DFT results

TiAl (space group P2₁/m) was studied in r2SCAN, where its mean distance between the titanium site and the 12 closest atoms equals 2.830 Å.
Measurements on unstrained ZrGe (Pnma) find a band gap of 0 eV (metallic, no gap). Within HSE06, ZrGe (space group Cmcm) ((001)-plane biaxial strain: +3%) is found to have a computed Eg of 0.00 eV.
Within HSE06, In₂AlSb₃ (space group Cmc2₁) is found to have a computed Eg of 0.91 eV.
Within B3PW91, InAl₃PSb₃ (space group R3m) is found to have a computed Eg of 1.34 eV.
Within PET-MAD-S 1.6 (machine-learned potential), Mg₂CuSn (space group P4/mmm) is found to have a bulk modulus B0 of 57 GPa.
Ba₄N₂HBr (space group R3̄m) ((0001)-plane biaxial strain: +1.5%) was studied in r²SCANh+SOC, where its computed smallest valence-to-conduction band gap at the same k-point equals 1.978 eV.
Within PBEsol, ordered Sn₀.₃Si₀.₇ (space group I4̄m2) ((001)-plane biaxial strain: -1%) is found to have a N(E) within ~0.2 eV of EF of 0.170 states/eV per atom, a strain energy per atom of 1.799 meV/atom and an average in-plane normal stress (+ tensile, − compressive) of -1.104 GPa.
Within r2SCAN, WAu₂Ag (space group P4/mmm) is found to have an average volume per atom of 16.8 A^3/atom.